At the PBEsol level, a 3-atom Sn cluster on bare β-Si3N4(0001) (lowest form found, unreacted with the surface) (remark: the same calculation in r2SCAN+rVV10 missed its lab check; the program warned about an electronic state; a cluster changed between flat and heaped in this method; the surface is metastable, as it has a lower form) shows a per-atom atomisation energy of the adsorbed cluster into gas-phase atoms, leaving the clean slab of 4.52 eV.

According to r2SCAN+rVV10, Mn4 cluster on defective freestanding 1L-MoS2, with 1 of every 16 top-face S atoms missing (lowest-energy structure found, unreacted with the surface) (remark: this method missed its lab check; its magnetic state differs between methods; the flat form isn't level) has a per-atom atomisation energy of the adsorbed cluster into gas-phase atoms, leaving the clean slab of 2.38 eV.